Simulation summary

Within r2SCAN meta-GGA, La3Cu4Sn4 [Immm] is found to have a permittivity at 633 nm (ε1) of 7.5 and a permittivity at 633 nm (ε2) of 20. Within r2SCAN meta-GGA, HfPt6Sb (hafnium platinum antimonide) [P4/mmm] is found to have a permittivity at 633 nm (ε1) of 15 and a permittivity at 633 nm (ε2) of 29. Within r2SCAN meta-GGA, Y6CN2S2 [C2/m] is found to have a permittivity at 633 nm (ε1) of 2.6 and a permittivity at 633 nm (ε2) of 7.6. CrNiAs [P-62m] was studied in r2SCAN meta-GGA, where its permittivity at 633 nm (ε1) equals 5.3 and its permittivity at 633 nm (ε2) equals 19. K2AgCu2Cl6 (potassium silver copper chloride) [C2/m] was studied in r2SCAN+U+rVV10, where its permittivity at 633 nm (ε1) equals 2.5 and its permittivity at 633 nm (ε2) equals 0.75. Within r2SCAN meta-GGA, intermetallic Ti2Ni2Ga [Immm] is found to have a permittivity at 633 nm (ε1) of 0.87 and a permittivity at 633 nm (ε2) of 22. intermetallic NbPd6Ag5 [Cmmm] was studied in r2SCAN meta-GGA, where its permittivity at 633 nm (ε1) equals -4.6 and its permittivity at 633 nm (ε2) equals 36. intermetallic Y2PdSn6 [Cmmm] was studied in r2SCAN meta-GGA, where its permittivity at 633 nm (ε1) equals -7.4 and its permittivity at 633 nm (ε2) equals 22. Within r2SCAN+rVV10, Ag3SnTe3 (silver tin telluride) [R-3] is found to have a permittivity at 633 nm (ε1) of 15 and a permittivity at 633 nm (ε2) of 15. Within r2SCAN meta-GGA, Ni2PtSe4 [P-1] is found to have a permittivity at 633 nm (ε1) of -1.4 and a permittivity at 633 nm (ε2) of 17. MgRu2Si2 (magnesium ruthenium silicide) [P4/mbm] was studied in r2SCAN meta-GGA, where its permittivity at 633 nm (ε1) equals 0.81 and its permittivity at 633 nm (ε2) equals 14. intermetallic Au4Zn5Al [C2/m] was studied in r2SCAN meta-GGA, where its permittivity at 633 nm (ε1) equals -22 and its permittivity at 633 nm (ε2) equals 18.